When Cl replacing O in TiNb3O6 [#148] (18f lattice site located at 0.08, 0.24, 0.17) is calculated with HSE06, the (0/+) CTL above the VBM is 1.01 eV and the (0/+) CTL below the CBM is 0.35 eV. When Cl replacing O in calcium pyrotantalate [#12] (8j, frac. coords. 0.23 0.16 0.21) is calculated with r2SCAN with HSE06 band edges, the (0/+) CTL above the VBM is 4.30 eV, the (0/+) CTL below the CBM is 1.95 eV, the (−/0) CTL above the VBM is 5.37 eV and the (−/0) CTL below the CBM is 0.88 eV. We ran PBE0 on Ga on Hf's site next to Ta on Hf's site in HfZrO4 [Pc] (an ordered alloy) (remark: some electrons of Ga_Hf–Ta_Hf(-4) may be the host's own; the host may rearrange around Ga_Hf–Ta_Hf(-4)) and found that its (4−/2−) CTL above the VBM is 5.68 eV. We ran HSE06 on Co in an interstitial position in magnesium oxide and found that its (2+/3+) CTL above the VBM is 0.32 eV, its (2+/3+) CTL below the CBM is 6.22 eV, its (+/2+) CTL above the VBM is 2.68 eV, its (+/2+) CTL below the CBM is 3.86 eV, its (0/+) CTL above the VBM is 4.96 eV and its (0/+) CTL below the CBM is 1.58 eV. When H in an interstitial position adjacent to Mn replacing Ga in gallium nitride is calculated with HSE06 (remark: at or just beyond a band edge in HSE06), the (−/0) CTL above the VBM is 3.25 eV and the (−/0) CTL below the CBM is -0.05 eV. We ran r2SCAN with HSE06 band edges on Mg replacing Ga in GaAl7N8 [#8] (remark: further charges may be stable) and found that its (−/0) CTL above the VBM is 1.03 eV and its (−/0) CTL below the CBM is 4.20 eV. When Y replacing Ba in Ba2LaAg5S6 [#12] is calculated with DD-RSH-CAM, the (−/+) CTL above the VBM is 2.42 eV and the (−/+) CTL below the CBM is 0.24 eV. When Sb on Si's site next to Sb on Si's site in diamond cubic Si [Fd-3m] is calculated with HSE06, the (+/2+) CTL above the VBM is 0.88 eV, the (+/2+) CTL below the CBM is 0.26 eV, the (0/+) CTL above the VBM is 1.09 eV and the (0/+) CTL below the CBM is 0.06 eV.